First-principles data

We ran HSE on GeAs₂O₇ [P2₁, #4] and found that its calculated band gap is 4.69 eV.
We ran DD-RSH-CAM with spin-orbit coupling on Cd₃I₅ (cadmium iodide) [P-3m1, #164] and found that its calculated band gap is 3.26 eV.
When MnAl31O47F [P1] is calculated with HSE, the calculated band gap is 4.82 eV.
We ran r²SCAN+rVV10 on SrCu₂TiS₄ (strontium copper titanium sulfide) [Ama2, #40] and found that its calculated band gap is 1.54 eV.
We ran HSE on Rb₃SnBr₆ (rubidium tin bromide) [R-3, #148] and found that its calculated band gap is 1.07 eV.
When TlGaO2(OH)2 [Cm] is calculated with HSE, the calculated band gap is 2.69 eV.
We ran HSE on HfAlLaSrO₆ [R3, #146] and found that its calculated band gap is 6.11 eV.
When AlIn₂Mg₃P₃Se₂S [Pmn2₁, #31] is calculated with HSE, the calculated band gap is 2.43 eV.
When beta-magnesium sulfate is calculated with PBE0, the calculated band gap is 8.58 eV.
We ran HSE on CuSi₂BN₄ [Pmn2₁, #31] and found that its calculated band gap is 4.05 eV.
We ran HSE on Ga₁₃Sb₁₂Se₁₃ [P3, #143] and found that its calculated band gap is 1.07 eV.
We ran HSEsol on BeAl₂SnN₄ (beryllium aluminum tin nitride) [Pmc2₁, #26] and found that its calculated band gap is 3.89 eV.
We ran HSE on Li₅GeS₂ [P-3m1, #164] and found that its calculated band gap is 1.41 eV.
When SrLu2Se4 [Pnma] is calculated with DD-r²SCANH with spin-orbit coupling, the calculated band gap is 2.52 eV.
We ran r²SCAN on Ni₂PtAl₂Si (nickel platinum aluminum silicide) [P-3m1, #164] and found that its calculated band gap is 0.00 eV.
When Tl7Sc9O24 [R-3] is calculated with r²SCAN, the calculated band gap is 1.79 eV.